1. ZnSnSbAs in R3m: r2SCAN+rVV10 bulk modulus 52 GPa
2. YPtSi2 in #63: r²SCAN bulk modulus 137 GPa
3. TbRh3B in #221: r²SCAN bulk modulus 195 GPa
4. KCu3O2(AsO4)2 in #12: r²SCAN bulk modulus 51 GPa
5. Pd12AgB4 in #204: r²SCAN bulk modulus 161 GPa
6. BaPdGe in #198: r²SCAN bulk modulus 62 GPa
7. C4H10Cl4O2W in #9: r2SCAN+rVV10 bulk modulus 12 GPa
8. AuTe2Cl in #63: r2SCAN+rVV10 bulk modulus 44 GPa
9. χ-phase Ti5Re24: r²SCAN bulk modulus 330 GPa
10. Ba3ZrF10 in #63: r²SCAN bulk modulus 65 GPa
11. Bi4SnTe7 in P-3m1: r2SCAN+rVV10 bulk modulus 32 GPa
12. alpha-LiAlH4 in P21/c: r²SCAN bulk modulus 15 GPa